DFT results

F2 on a suspended single layer of WS2, associative (non-dissociative) adsorption at 0.72 nm⁻²; r2SCAN+rVV10 (remark: at best metastable, as a reacted form is lower in r2SCAN+rVV10); closest-contact distance between adsorbate F and surface S atoms not bonded to each other 3.35 Å; largest Δr(F–F) upon adsorption 0.004 Å